DFT results

crystal & system & theory & remark & result \\
\hline
a parallel bilayer of CdI2-type ZnBr2 on ZrS2 in AbC AbC stacking & sites lettered from the bottom, anions in capitals, strained to a common lattice & optB86b-vdW & not checked against measurements; sensitive to the choice of valence shells & spacing of the atomic planes bounding the van der Waals gap 3.092 Å \\
bilayer of MoSiGeN4 (N-Ge-N-Mo-N-Si-N from the bottom) on MoSi2N4 in AbBcBbA BcCaCcB stacking & site order bottom to top, uppercase = anion, coherently strained layers & LDA & not checked against measurements & spacing of the atomic planes bounding the van der Waals gap 2.904 Å; electrostatic potential step Δφ across the slab (vacuum above minus below) 701.9 mV; interlayer shear mode frequency in the rigid-layer approximation 17.8 1/cm; interlayer breathing frequency ωLB in the rigid-layer model 27.3 1/cm \\
a bilayer of WSSe (Se-W-S from the bottom) on WSSe (S-W-Se from the bottom) in AbA BcB stacking & at -4% biaxial strain, sites lettered from the bottom, anions in capitals & rev-vdW-DF2 & not checked against measurements; sensitive to the choice of valence shells & spacing of the atomic planes bounding the van der Waals gap 3.287 Å \\
monolayer PtSSe on monolayer GaS, S-Pt-Se from the bottom, in AbbA BaC stacking & site order bottom to top, uppercase = anion, coherently strained layers & rev-vdW-DF2 & not checked against measurements; sensitive to the choice of valence shells & spacing of the atomic planes bounding the van der Waals gap 3.039 Å \\
bilayer of WSiGeN4 (N-Si-N-W-N-Ge-N from the bottom) on MoSi2N4 in AbBcBbA BaAcAaB stacking & site order bottom to top, uppercase = anion, coherently strained layers & rev-vdW-DF2 & not checked against measurements & spacing of the atomic planes bounding the van der Waals gap 2.877 Å; electrostatic potential step Δφ across the slab (vacuum above minus below) -548.9 mV; interlayer shear mode frequency in the rigid-layer approximation 22.8 1/cm; interlayer breathing frequency ωLB in the rigid-layer model 31.0 1/cm \\
a parallel bilayer of MgCl2 on GaS in AbbA BcA stacking & sites lettered from the bottom, anions in capitals, strained to a common lattice & rev-vdW-DF2 & not checked against measurements & spacing of the atomic planes bounding the van der Waals gap 3.148 Å; electrostatic potential step Δφ across the slab (vacuum above minus below) 106.4 mV; interlayer shear mode frequency in the rigid-layer approximation 17.7 1/cm; interlayer breathing frequency ωLB in the rigid-layer model 37.5 1/cm \\
AP-bilayer InS of the GaSe type in AbbA CbbC stacking & site letters run upward through the stack, cations lowercase and anions uppercase & r²SCAN+rVV10 & - & spacing of the atomic planes bounding the van der Waals gap 2.995 Å; interlayer shear mode frequency in the rigid-layer approximation 15.1 1/cm; interlayer breathing frequency ωLB in the rigid-layer model 25.2 1/cm \\
ZrSSe (S-Zr-Se from the bottom) on SnS2 bilayer with both layers on AbC sites & site order bottom to top, uppercase = anion, coherently strained layers & rev-vdW-DF2 & not checked against measurements; sensitive to the choice of valence shells & spacing of the atomic planes bounding the van der Waals gap 2.908 Å \\
a parallel bilayer of MoSi2N4 in AbBcBbA BcCaCcB stacking & at +2% biaxial strain, sites lettered from the bottom, anions in capitals & rev-vdW-DF2 & not checked against measurements & spacing of the atomic planes bounding the van der Waals gap 2.987 Å; electrostatic potential step Δφ across the slab (vacuum above minus below) 169.4 mV; interlayer shear mode frequency in the rigid-layer approximation 18.8 1/cm; interlayer breathing frequency ωLB in the rigid-layer model 32.7 1/cm; site-averaged interlayer electrostatic potential difference φ_upper − φ_lower 165.8 mV \\
monolayer SnSSe on monolayer GaSe, S-Sn-Se from the bottom, in AbbA BaC stacking & site order bottom to top, uppercase = anion, coherently strained layers & r²SCAN+rVV10 & not checked against measurements & spacing of the atomic planes bounding the van der Waals gap 3.173 Å; electrostatic potential step Δφ across the slab (vacuum above minus below) 216.6 mV; interlayer shear mode frequency in the rigid-layer approximation 14.8 1/cm; interlayer breathing frequency ωLB in the rigid-layer model 27.2 1/cm; sheet density of electrons donated by the lower layer to the upper layer 2.76 ×10¹² cm⁻² \\
PtSSe (S-Pt-Se from the bottom) on PtSe2 bilayer with both layers on AbC sites & site order bottom to top, uppercase = anion, coherently strained layers & optB86b-vdW & not checked against measurements; sensitive to the choice of valence shells & spacing of the atomic planes bounding the van der Waals gap 2.456 Å \\
a bilayer of PtSSe (Se-Pt-S from the bottom) on SnS2 in AbC AbC stacking & sites lettered from the bottom, anions in capitals, strained to a common lattice & r²SCAN+rVV10 & not checked against measurements & spacing of the atomic planes bounding the van der Waals gap 3.090 Å; electrostatic potential step Δφ across the slab (vacuum above minus below) -808.5 mV; interlayer shear mode frequency in the rigid-layer approximation 16.7 1/cm; interlayer breathing frequency ωLB in the rigid-layer model 26.9 1/cm; sheet density of electrons donated by the lower layer to the upper layer 1.38 ×10¹² cm⁻² \\